| compound | space group | case | theory | remark | result | measured |
|---|---|---|---|---|---|---|
| YGaAlN3 | No. 8 | [001] axis strained uniaxially by -1.5% | PBE | - | atomic volume 13 Å^3/atom | - |
| CoPtNi2Si4 | No. 6 | - | PET-OMat-S (machine-learned potential) | without LO-TO splitting | top zone-centre optical mode 428 cm^-1 | - |
| Si4CSn3 | No. 6 | - | TPSS | - | N(E) within ~0.2 eV of EF 0.205 states/eV per atom | - |
| Li3SbS3 | R3c | - | PBEsol | - | hole effective mass mh* harmonically averaged over directions 1.409 mₑ | - |
| Al2GeSiO7 | No. 8 | - | PET-OMat-S (machine-learned potential) | - | atomic volume 11 Å^3/atom | - |
| TaVN2 | P-6 | +2% biaxial strain in the (0001) plane, other dimensions held | PBE | - | N(E) within ~0.4 eV of EF 0.251 states/eV per atom; energy relative to the unstrained structure 17.66 meV/atom; average in-plane normal stress (+ tensile, − compressive) 13.07 GPa | - |
| In3Ga2N3As2 | Imm2 | - | PBE | - | formation enthalpy 0.0 eV atom⁻¹ | - |
| HfPtSiP | P4/nmm | - | PET-OMAD-S (machine-learned potential) | - | atomic volume 16 Å^3/atom | - |
| Ir2PtNiSi4 | No. 6 | [100] axis strained uniaxially by +2.4% | PBE | - | a 5.549 angstrom; cell parameter along the b axis 3.439 angstrom; c-axis lattice parameter 6.014 angstrom; mass density 10.86 g/cc; mean nearest-neighbour (NN) spacing 2.395 angstrom; min. Si–1NN distance 2.367 angstrom | - |
| BiSb (bismuth antimonide) | No. 160 | - | SCAN | - | atomic volume 32 Å^3/atom | - |
| Sr2ZrTiO6 | P4/mbm | - | HSE03 | doubtful: it includes the strain energy of another functional's geometry | configurational energy (I4/m ordering taken as zero) 3.888 meV/atom | - |
| NbGe2 (niobium digermanide) | No. 139 | - | MS2 | - | formation enthalpy -0.4 eV atom⁻¹ | NbGe2 (hexagonal, P6222): formation enthalpy = -87.1 kJ/mol (298 K, derived from disproportionation temperature and thermodynamic data) |
| SnSi3 | P-4m2 | - | PET-MAD-S 1.6 (machine-learned potential) | - | atomic volume 23 Å^3/atom | - |
| WRe3O12 | No. 25 | [100] axis strained uniaxially by +1.6% | rVV10 | doubtful | N(E) within ~0.4 eV of EF 0.347 states/eV per atom | - |
| Sr2TiRuO6 | No. 123 | - | PBE | - | formation enthalpy -2.5 eV atom⁻¹ | - |
| Ca2H3NO6 | No. 189 | - | PBEsol | - | hole effective mass mh* harmonically averaged over directions 3.225 mₑ | - |